DFT results

Crystal; Space group; System; Method; Remark; Defect formation energy at mid-gap [eV]; Energetically most favorable charge state, Fermi level halfway between VBM and CBM [e]
Al3InP4; P-43m, #215; silicon-for-aluminum substitution (SiAl), an ordered alloy, with the pure elements as reservoirs; rev-vdW-DF2 with HSE06 band edges; not checked against measurements; 1.16; 1